Task: estimate the transition-state theory on ωB97M-V//r2SCAN+rVV10 result for the reaction W(CO)6 → W(CO)5* + CO on amorphous SiO2 surface with an OH density of 4.1 nm⁻² (in-plane cell area 1.45 nm², pressure of the gas 10 Pa) (remark: r2SCAN+rVV10 missed its lab check on sticking probabilities; one patch of a glass that a learned potential made; the slab has a lower form).
Answer: Arrhenius activation energy of the reaction from the adsorbed state (250 °C) 1.19 eV, log10 of the rate constant of the reaction from the adsorbed state in s⁻¹ (250 °C) 1.8, log10 of the reverse rate constant in s⁻¹ (250 °C) 8.2 and log10 of the reaction probability per collision (250 °C) -9.3

Task: estimate the transition-state theory on rev-vdW-DF2//r2SCAN+rVV10 result for the reaction HfCl4 → HfCl3* + Cl* at a full inhibitor layer of p-toluidine (bound by toluidine → C7H8N* + ½ H2; 2.0 per nm²) on bare W(110) (1.48 nm² cell, gas at 10 Pa) (remark: not checked against measurements; an unconfirmed saddle; with estimated vibrations).
Answer: Arrhenius activation energy of the reaction from the adsorbed state (250 °C) 1.11 eV, log10 of the rate constant of the reaction from the adsorbed state in s⁻¹ (250 °C) 2.4, log10 of the reverse rate constant in s⁻¹ (250 °C) 7.8 and log10 of the forward rate per site in s⁻¹, ignoring the reverse reaction (250 °C) -1.3

Task: estimate the transition-state theory on rev-vdW-DF2//r2SCAN+rVV10 result for the reaction [C2H3O2]* + HfCpCl3 → Cl* + [C2H3O2]Hf(C5H5)Cl2 (HfCpCl3 = trichloro(cyclopentadienyl)hafnium) at a full inhibitor layer of acetic acid (bound by AcOH + NH2* → C2H3O2* + NH3; 4.3 per nm²) on amorphous Si3N4 with 4.3 NH2 and 4.3 NH per nm² (1.16 nm² cell, gas at 10 Pa) (remark: not checked against measurements; from a constrained structure, not a true saddle; its edge-sharing tetrahedra may be unusually reactive; one patch of a glass that a learned potential made; the slab has a lower form; the true top may be higher; with estimated vibrations).
Answer: Arrhenius activation energy of the reaction from the adsorbed state (250 °C) 1.24 eV, log10 of the rate constant of the reaction from the adsorbed state in s⁻¹ (250 °C) 1.2 and log10 of the reaction probability per collision (250 °C) -12.9